First-principles data

When the (110) surface of Nb4Mo (space group I4/m) (5.1 Å film) is calculated with PBEsol, the electron work function is 3.99 eV.